BP (F-43m) with a substitutional carbon concentration of 1.3×10²¹ cm⁻³ (3.12% of the boron sublattice), periodic charge-neutral doping, pristine r2SCAN lattice constants; r²SCAN (remark: not checked against measurements); mean linear lattice strain if the cell were freed -0.213 %; linear lattice strain per dopant density -1.59 Å³; calculated change in the band gap from the dopants' lattice strain alone -0.009 eV
boron-doped R3m InGaZnO4 with a dopant concentration of 1.4×10²¹ cm⁻³ (11.1% of the zinc sites), Ga and Zn in separate layers, periodic neutral dopants, undoped r2SCAN lattice, site symmetry m; r²SCAN (remark: not checked against measurements; another form is close in energy, and other methods may prefer it); mean linear lattice strain if the cell were freed -0.420 %; lattice strain along c if the cell were freed -0.931 %; lattice strain perpendicular to c if the cell were freed -0.164 %; linear lattice strain per dopant density -3.08 Å³; calculated change in the band gap from the dopants' lattice strain alone 0.062 eV
2H-MoS2 (P63/mmc) with Ge on 2.08% of the S sites (7.7×10²⁰ cm⁻³), bulk layered crystal, periodic array of neutral dopants, at the undoped r2SCAN+rVV10 lattice; r2SCAN+rVV10 (remark: not checked against measurements); mean linear lattice strain if the cell were freed -0.182 %; lattice strain along c if the cell were freed -1.170 %; lattice strain perpendicular to c if the cell were freed 0.312 %; linear lattice strain per dopant density -2.36 Å³; calculated change in the band gap from the dopants' lattice strain alone -0.068 eV
Zn2SnO4 (P4122), with 12.5% of Zn replaced by Ta (3.1 × 10^21 cm^-3), neutral charge state, periodic dopant images, 6 O nearest neighbours, cell held at the pristine r2SCAN lattice, site symmetry 1; r²SCAN (remark: not checked against measurements); mean linear lattice strain if the cell were freed 1.079 %; lattice strain along c if the cell were freed 1.824 %; lattice strain perpendicular to c if the cell were freed 0.706 %; linear lattice strain per dopant density 3.49 Å³; calculated change in the band gap from the dopants' lattice strain alone -0.157 eV
InSb (space group F-43m) doped with 9.0×10²⁰ cm⁻³ Se occupying 6.25% of the Sb sublattice, periodic impurities in the neutral charge state, lattice vectors from r2SCAN+rVV10 before doping; r²SCAN (remark: not checked against measurements; rough, as the carriers share unlike valleys); mean linear lattice strain if the cell were freed -0.008 %; linear lattice strain per dopant density -0.09 Å³; calculated change in the band gap from the dopants' lattice strain alone 0.001 eV
Si-substituted α-Ga2O3 (R-3c, 1.56% Si on the Ga site, 6.5×10²⁰ cm⁻³), periodic charge-neutral doping, pristine r2SCAN lattice constants; r²SCAN (remark: not checked against measurements); mean linear lattice strain if the cell were freed 0.024 %; lattice strain along c if the cell were freed 0.033 %; lattice strain perpendicular to c if the cell were freed 0.020 %; linear lattice strain per dopant density 0.37 Å³; calculated change in the band gap from the dopants' lattice strain alone -0.008 eV
AlAs (F-43m) with a substitutional selenium concentration of 1.4×10²¹ cm⁻³ (6.25% of the arsenic sublattice), periodic charge-neutral doping, pristine r2SCAN lattice constants; r²SCAN (remark: not checked against measurements); mean linear lattice strain if the cell were freed -0.072 %; linear lattice strain per dopant density -0.53 Å³; calculated change in the band gap from the dopants' lattice strain alone -0.003 eV
GaN (P63mc) with Pb on 2.78% of the Ga sites (1.2×10²¹ cm⁻³), periodic array of neutral dopants, at the undoped r2SCAN lattice; r²SCAN (remark: not checked against measurements); mean linear lattice strain if the cell were freed 0.537 %; lattice strain along c if the cell were freed 0.619 %; lattice strain perpendicular to c if the cell were freed 0.496 %; linear lattice strain per dopant density 4.40 Å³; calculated change in the band gap from the dopants' lattice strain alone -0.112 eV